With LDA, we obtain for V2CrS6 in P-31m, no. 162 (remark: doubtful: it includes the strain energy of another functional's geometry) an energy of mixing from VS2 and CrS2 in the P-3m1 structure of 7.843 meV/atom.